Simulation summary

Compound  System  Functional  Remark  Transition level above valence band of amorphous Al2O3 (+2/0) [eV]  Transition level below conduction band of amorphous Al2O3 (+2/0) [eV]  Transition level above valence band of amorphous SiO2 (+2/0) [eV]  Transition level below conduction band of amorphous SiO2 (+2/0) [eV]
oxygen vacancy (V_O) close to the interface between amorphous Al2O3 and amorphous SiO2  interface 1, depth 5.2 Å into a-Al2O3, 4 aluminum neighbors  hybrid DFT (HSE06)  one site in one model; a nearby site is lower; a lower state of another sort isn't counted; includes a wider rearrangement of the stack; a lower structure may be missing; this method missed its lab check  4.27  1.17  4.78  2.69